Compound  Space group  System  Theory  Remark  Result
NiInSr2O5  Ima2  -  PBE+U  -  maximum local spin moment 1.550 Bohr magnetons
Y2BeP2S  P-6m2  -  GGA-PBE  -  m_e* 0.60 m_0
SnMnCl6  R3  -  rev-vdW-DF2  -  mean atomic volume 25.3 Å3/atom
AlIn2NSb2  P3m1  -  MACE-MPA-0 (machine-learned potential)  without LO-TO splitting  ω_max(Γ) 650 1/cm
SnZrSSe3  -  nanosheet, ε_xx = +3.6%, other strain components zero, x ∥ shortest lattice vector  HSE03  doubtful: so small a gap may close between the k-points  calculated electronic band gap 0.08 eV
NaYF4  R-3m  +1.5% uniaxial strain along [0001]  PET-MAD-S 1.6 (machine-learned potential)  without LO-TO splitting  ω_max(Γ) 448 1/cm
Ti2ZrSr3O9  P-3m1  under +0.75% shear between [11-20] and [0001]  GGA-PBEsol  -  mean nearest-neighbour (NN) spacing 2.115 Å; smallest first-neighbour distance of zirconium 2.048 Å; maximum first-shell bond length around zirconium 2.058 Å
MoZrSe4  P-6m2  +1% biaxial strain in the (0001) plane  GFN1-xTB (tight binding)  doubtful: it relaxed to a cell whose proportions differ from the given one's by over 8%  mean atomic volume 22.3 Å3/atom
ilmenite FeTiO3  -  +1.2% (0001) biaxial strain  GGA-PBE  -  out-of-plane strain normal to (0001) -1.160 %
NbTaP2  P4/mmm  -  DFT-LDA  doubtful  near-Fermi-level density of states (DOS, window half-width ≈ 0.2 eV) 0.672 states/eV per atom; mean magnitude of the group velocity on the Fermi surface 6.272 10⁵ m/s
Sn2Ge2SeTe3  Cm  uniaxial [001] strain of -0.8%  HSE06@PBE  -  calculated direct gap E_g,dir 0.706 eV
Ni3CoSi8  C2/m  uniaxial [010] strain of +2%  DFT-LDA  -  near-Fermi-level density of states (DOS, window half-width ≈ 0.4 eV) 0.200 states/eV per atom; energy difference ΔE with respect to the unstrained lattice 2.912 meV/atom; σ_uniaxial (tensile > 0) 3.902 GPa